Simulation summary

When gaseous SnMe(OMe)2⁺ (singlet, cation of: dimethoxo(methyl)tin) is calculated with ωB97X-D3(BJ), the Sn(center)–C(ligand) distance is 2.086 Å, the Sn(center)–O(ligand) distance is 1.892 Å, the ∠C–Sn–O is 121 degrees and the oxygen–tin–oxygen angle is 118 degrees.
When gaseous SnEt2Cl (name: chlorodiethyltin) is calculated with ωB97X-D3(BJ), the Sn(center)–C(ligand) distance is 2.161 Å, the internuclear separation R(Sn–Cl) is 2.362 Å, the carbon–tin–carbon angle is 112 degrees and the ∠C–Sn–Cl is 102 degrees.
We ran ωB97X-D3(BJ) on gaseous SnCp⁺ (singlet, cation of: (cyclopentadienyl)tin) and found that its Sn(center)–C(ligand) distance is 2.424 Å.
When gaseous Sn(CF3)4 is calculated with PBE0-D3(BJ), the d_Sn-C (central atom-ligand bond) is 2.208 Å, the IAO atomic charge at the Sn center is 0.91 e and the Bader charge of the central Sn atom is 1.59 e.
We ran ωB97X-D3(BJ) on gaseous Sn(CH2SiMe3)Cl3⁺ (doublet, cation of: trichloro(trimethylsilylmethyl)tin) (remark: the ion is at best metastable) and found that its Sn(center)–C(ligand) distance is 2.139 Å, its shortest centre–ligand Sn–Cl bond distance is 2.261 Å, its largest Sn–Cl separation between centre and ligand is 2.300 Å, its narrowest C–Sn–Cl angle is 104 degrees, its largest ∠C–Sn–Cl is 113 degrees and its Cl-Sn-Cl bond angle (min.) is 108 degrees.
We ran ωB97X-D3(BJ) on gaseous SnMe(SiH3)⁺ (doublet, rearranged, cation of: methyl(silyl)tin) and found that its internuclear separation R(Sn–C) is 2.836 Å and its internuclear separation R(Sn–Si) is 3.018 Å.
When gaseous SnPhCl3⁻ (doublet, anion of: trichloro(phenyl)tin) is calculated with ωB97X-D3(BJ), the Sn(center)–C(ligand) distance is 2.162 Å, the shortest centre–ligand Sn–Cl bond distance is 2.393 Å, the largest Sn–Cl separation between centre and ligand is 2.521 Å, the narrowest C–Sn–Cl angle is 97 degrees, the largest ∠C–Sn–Cl is 101 degrees and the Cl-Sn-Cl bond angle (min.) is 98 degrees.
When gaseous SnEt3⁻ (singlet, anion of: triethyltin) is calculated with ωB97X-D3(BJ), the Sn(center)–C(ligand) distance is 2.235 Å, the C-Sn-C bond angle (min.) is 94 degrees and the maximum C-Sn-C angle is 95 degrees.